Compound; Case; Functional; Remark; Mean energy of reaction for building up this coverage from zero [eV]; Mean energy change of the reaction on going from 0.9 nm⁻² to this coverage [eV]
Si(111) with top-site H termination (one H per top Si atom) and 2.6 Cl per nm² substituted for H; reaction H(surface) + HCl(g) → Cl(surface) + H2(g), 1.15 nm² cell; HSE06//r2SCAN+rVV10; r2SCAN+rVV10 missed its lab check on metals; -0.66; -0.65